r²SCAN predicts that rhombohedral CaCu2Ga4Ni (R-3m) has an imaginary part of the dielectric constant due to interband transitions at 3 eV of 14 and an imaginary part of the dielectric constant due to interband transitions at 5 eV of 7.8. r²SCAN predicts that orthorhombic La3MgZn (Cmcm) has a d ln μ/d ln V of the magnetic moment μ of 1.64 and a modulus of hydrostatic compression of 33.5 GPa.